We ran HSE06 ΔSCF on r2SCAN+rVV10 geometries on a Si atom (in SiH3; bonded to 3 H, and to O of the surface) of reacted SiH4 (split into SiH3 (on O) and H (on Ga)) on clean amorphous InGaZnO₄ surface (coverage = 0.86/nm2) (remark: not checked against measurements; one small patch, and a learned potential made the glass; other products may be lower) and found that its ΔEB(Si 2p3/2) relative to Si bound to 4 H in SiH₄(g) is -0.73 eV. We ran PBEsol ΔSCF on r2SCAN+rVV10 geometries on a Si atom (in C3H9Si; bonded to 3 C, and to O of the surface) of reacted SiMe3Cl (split into C3H9Si (on O) and Cl (on Hf)) on HfO₂(1̄11) (monoclinic, hydroxylated, 2.3 terminal OH nm⁻² + 2.3 bridging OH nm⁻²) (coverage = 0.76/nm2) (remark: not checked against measurements; other products may be lower) and found that its core-level shift (CLS) of Si 2p3/2 relative to the Si atom with 3 C and one Cl as nearest neighbors in the free Me3SiCl molecule is -0.69 eV. We ran r2SCAN ΔSCF on r2SCAN+rVV10 geometries on a Si atom (in Cl2Si; bonded to 2 Cl, and to 3 Ru of the surface) of reacted SiH2Cl2 (split into Cl2Si (on Ru) and 2 × H (on Ru)) on bare Ru(0001) surface (coverage = 0.99/nm2) (remark: not checked against measurements; other products may be lower) and found that its work-function-corrected Si 2p3/2 BE shift (adsorbate-free surface Φ added) relative to Si coordinated by 2 H and 2 Cl in gas-phase SiH₂Cl₂ is -3.60 eV, its initial-state component of the Si 2p3/2 chemical shift with respect to silicon bonded to 2 hydrogen and 2 chlorine atoms in gaseous SiH₂Cl₂, after adding the work function of the surface before adsorption is -0.01 eV and its final-state (screening) part of the Si 2p3/2 shift (relative to Si bonded to 2 H and 2 Cl in gaseous SiH2Cl2, after adding the adsorbate-free surface's work function) is -3.59 eV. We ran r2SCAN ΔSCF on r2SCAN+rVV10 geometries on a Si atom (in a molecule with no bond to the surface; bonded to O and 3 C) of intact adsorbed SiMe3(OMe) on α-cristobalite SiO₂(101) with 4.9 Q³ silanols/nm² (coverage = 0.61/nm2) (remark: not checked against measurements) and found that its core-level Si 2p3/2 binding-energy shift (relative to Si bonded to O and 3 C in gaseous SiMe3(OMe)) is 0.18 eV, its initial-state part of the Si 2p3/2 shift (relative to Si bonded to O and 3 C in gaseous SiMe3(OMe)) is 0.81 eV and its final-state (screening) part of the Si 2p3/2 shift (relative to Si bonded to O and 3 C in gaseous SiMe3(OMe)) is -0.63 eV.